1. MgZn<sub>2</sub>In<sub>2</sub>O<sub>6</sub> (space group No. 160), (11-20) plane strained biaxially by +1%: PBEsol lowest zone-center optical phonon frequency (negative if imaginary) 54.07 cm^-1
2. Cd2MgS2Te (space group Imm2): PBEsol lowest zone-center optical phonon frequency (negative if imaginary) 48.05 cm^-1
3. Ti<sub>2</sub>WNi (space group No. 225), under uniaxial strain of +1.5% in the [001] direction: PBEsol near-Fermi-level density of states (DOS, window half-width ≈ 0.2 eV) 0.497 states/eV per atom, average Fermi velocity 3.070 10⁵ m/s, total energy per atom referenced to zero strain 2.154 meV/atom, uniaxial stress (+ tensile, − compressive) 3.168 GPa
4. Na<sub>2</sub>CuAsTe<sub>4</sub> (space group No. 121): MACE-MPA-0 (machine-learned potential) formation energy per atom -0.26 eV atom⁻¹
5. Tl2Se5 (space group I4/m): PET-OMAD-S (machine-learned potential) (remark: without LO-TO splitting) highest optical phonon frequency at Γ 200 cm^-1
6. CdSbP (space group C2), +1.5% uniaxial strain along [100]: PBEsol total energy per atom referenced to zero strain 0.931 meV/atom, uniaxial stress (+ tensile, − compressive) 0.761 GPa
7. CdBe<sub>3</sub>S<sub>3</sub>Se (space group No. 25), uniaxially strained by +3% along [100], zero transverse strain: HSE06 calculated electronic band gap 3.46 eV
8. Co<sub>2</sub>NiCu<sub>3</sub>Sn<sub>6</sub> (space group No. 148), under an applied pressure of 12 GPa: r2SCAN lowest zone-center optical phonon frequency (negative if imaginary) 82.47 cm^-1
9. CdZn4SSe4 (space group I-4m2): r2SCAN density 5.172 g/cc, average nearest-neighbor distance 2.446 Å, a-axis length 4.019 Å, c 28.69 Å, average distance from the Zn site to its 4 nearest neighbors 2.433 Å
10. ScAl3N4 (space group P3m1), +1% biaxial strain in the (0001) plane, other dimensions held: r2SCAN+rVV10 total energy per atom referenced to zero strain 3.097 meV/atom, avg. in-plane stress (+ = tension) 4.403 GPa
11. ordered Mg<sub>0.2</sub>Hg<sub>0.8</sub>S<sub>0.8</sub>Se<sub>0.2</sub> (space group No. 160), (0001) plane strained biaxially by +0.8%: r2SCAN+D3(BJ) volume per atom 25.8 Å³/atom
12. TaAuAg (space group No. 129): PET-OMat-S (machine-learned potential) (remark: without LO-TO splitting) highest optical phonon frequency at Γ 179 cm^-1